First-principles data

crystal  case  functional  remark  result
Ga vacancy near the interface of Al2O3 on GaN(0001)  in GaN, 6.1 Å from interface 1 (GaN (0001), Ga face, against Al2O3), 4 N neighbours  DFT-r2SCAN  one site in one model; a metastable level in HSE06; a broken-symmetry spin state; the same calculation in HSE06 missed its lab check  (+1/0) charge transition level above the VBM of GaN 0.06 eV
near-interface V_O, SiO2 on the polar faces of GaN  1.8 Å into the amorphous SiO2 from interface 2, the N face, (000-1), of GaN against SiO2, at a site bonded to 1 Ga + 1 Si  DFT-r2SCAN  one site in one model; the defect moves or rebonds away from this site; not converged with the cell's size; the same calculation in HSE06 missed its lab check  (+2/0) charge transition level above the VBM of GaN 1.46 eV
near-interface V_N, Si3N4 on the polar faces of GaN  GaN (0001) Ga-face against Si3N4, interface 1, 1.4 Å into GaN, site bonded to 4 Ga  DFT-HSE06  one site in one model; a metastable level; this method missed its lab check  (+3/+2) charge transition level above the VBM of GaN 0.53 eV; trap level (+3/+2) below EC of GaN 2.68 eV; ε(+3/+2) − E_VBM, a-Si3N4 -0.01 eV; thermodynamic transition level (+3/+2), energy below the conduction band minimum of amorphous Si3N4 4.45 eV; (+2/+1) charge transition level above the VBM of GaN 0.36 eV; trap level (+2/+1) below EC of GaN 2.85 eV